Computed values

Compound; Case; Theory; Remark; Energy relative to 0.5 rock-salt MgO + 0.5 wurtzite ZnO [meV per formula unit]
periodic (111) heterostructure of alternating B1-phase MgO and ZnO layers; 2 and 2 cation planes in turn, stress-free; HSE06 on r²SCAN+rVV10 geometries; not checked against measurements; 133.1